Fr4RbBr5(010) surface in Immm, film thickness 14.5 Å; HSE06; ionization potential: 6.35 eV
BaCo2N2(101) surface in I4/mcm, film thickness 5.0 Å; HSE06 (remark: doubtful: it includes the strain energy of another functional's geometry); surface energy: 0.86 J/m²
Mg3Pt12Bi in P4/mmm, neutral v_{Pt} defect (site 5 of 5), 32-atom cell, chemical potentials of the pure elements; GGA-PBEsol; defect formation energy: 0.82 eV
TiNb3Ga2, (010) film, slab thickness of about 13 Å, indexed in the ordered cell, Ga atoms nearest the surface replaced with Al; HSE06; calculated band gap: 0.00 eV
ScAgZrSe4 in Imma, N_{Se} defect (next to 1 Ag, 2 Sc and 1 Zr), substituted fraction x = 1/32; LDA (remark: doubtful: it includes the strain energy of another functional's geometry); substitution energy: 0.56 eV
W2AgCuAl8 in P312, Ta substituting for W (next to 9 Al and 3 Cu), 1 in 6; r²SCAN; lattice constant a: 4.954 Å; lattice constant c: 8.619 Å; mean distance from the doped site to its 12 nearest neighbours: 2.803 Å; change in volume per atom: 0.640 %
Ta14AuS2 in R-3, Te_{S} defect, substituted fraction x = 1/4; r²SCAN; density of states within about 0.4 eV of the Fermi level: 0.628 states/eV per atom
HfOsP in P31m, neutral v_{Os} defect, 27-atom simulation cell; N12-SX; density of states within about 0.4 eV of the Fermi level: 0.277 states/eV per atom
Y2ScNiZn2 in P2/m; HISS; calculated band gap: 0.00 eV
FeNbF6 in Fm-3m, neutral v_{Nb} defect, 32-atom cell, chemical potentials of the pure elements; r²SCAN (remark: doubtful); defect formation energy: 5.94 eV
Au4Li2Pd in Immm; PET-MAD-S 1.6 (machine-learned potential); energy of formation: -0.37 eV per atom
Na2LaSbTe4 in P2/m; PET-OMAD-S (machine-learned potential); shear modulus (Hill average): 13.51 GPa; Young's modulus (Hill average): 35.37 GPa; Poisson's ratio (Hill average): 0.309; longitudinal speed of sound in a polycrystal: 3.056 km/s; transverse speed of sound in a polycrystal: 1.607 km/s; elastic Debye temperature: 167.8 K